[DFT (PBEsol)] In2GaAlN4 (space group P1, triclinic), P1 order with 67% unlike pairs: V/N = 13.1 Å3/atom
[DFT (PBE)] Sn2FeH6 (space group Fm-3m, cubic): V/N = 10.4 Å3/atom